Simulation summary

With r2SCAN+rVV10, we obtain for monoclinic C14H20O2 [P21/c, #14] an electron effective mass m* of 14.00 m0.
With DFT-r2SCAN, we obtain for AgSbAsO6 [C2/c] an electron effective mass m* of 3.00 m0.
Calculations on monoclinic CaGe3Se4 [Pm, #6] with r2SCAN+rVV10 yield an electron effective mass m* of 0.44 m0.
Calculations on monoclinic Ca2MgWO6 [C2/m, #12] with DFT-r2SCAN yield an electron effective mass m* of 1.80 m0.
Calculations on triclinic MgMnV(PO4)2F2 [P-1, #2] with r2SCAN+U yield an electron effective mass m* of 15.00 m0.
Calculations on orthorhombic ZnSiN2 with DFT-r2SCAN yield an electron effective mass m* of 0.35 m0.
With r2SCAN+rVV10, we obtain for trigonal RbLiZrBr6 [P-31c, #163] an electron effective mass m* of 9.80 m0.
With r2SCAN+rVV10, we obtain for rhombohedral KSr2InBr6 [R3, #146] an electron effective mass m* of 0.96 m0.
With DFT-r2SCAN, we obtain for monoclinic CsRuV2O8 [C2/m, #12] an electron effective mass m* of 2.00 m0.
With r2SCAN+U, we obtain for RbNa2UBr6 [R3] an electron effective mass m* of 44.00 m0.
With DFT-r2SCAN, we obtain for tetragonal NaCuTe [P4/nmm, #129] an electron effective mass m* of 0.15 m0.
With r2SCAN+rVV10, we obtain for C17H15CdNO6 [C2/c] an electron effective mass m* of 26.00 m0.
Calculations on hexagonal K3Na2AuP2 [P63/mmc, #194] with r2SCAN+rVV10 yield an electron effective mass m* of 0.31 m0.
With DFT-r2SCAN, we obtain for wurtzite BP [P63mc] an electron effective mass m* of 0.34 m0. In experiments on BP (zincblende, F-43m), the electron mass is 0.67 m_e (300 K).
With r2SCAN+U, we obtain for Cs2RbVOF5 [I4mm] an electron effective mass m* of 9.30 m0.
With r2SCAN+rVV10, we obtain for monoclinic C5H18Cl3N5O3RuS [P21, #4] an electron effective mass m* of 11.00 m0.
Calculations on triclinic Li2PbUCl8 [P-1, #2] with r2SCAN+U yield an electron effective mass m* of 46.00 m0.
Calculations on orthorhombic SrBiF5 [Pbcm, #57] with DFT-r2SCAN yield an electron effective mass m* of 0.88 m0.
With r2SCAN+rVV10, we obtain for rhombohedral Mn3PtS8 [R-3m, #166] an electron effective mass m* of 1.00 m0.
With r2SCAN+rVV10, we obtain for tetragonal Rb4AgCl6 [P4/mnc, #128] an electron effective mass m* of 3.20 m0.
With DFT-r2SCAN, we obtain for hexagonal SrAl12O19 [P63mc, #186] an electron effective mass m* of 0.46 m0.
With DFT-r2SCAN, we obtain for TlP3O9 [Cc] an electron effective mass m* of 1.10 m0.
With DFT-r2SCAN, we obtain for V5Se2S6 [C2/m] an electron effective mass m* of 2.60 m0.
Calculations on C9H15F3O3 [P63] with r2SCAN+rVV10 yield an electron effective mass m* of 1.20 m0.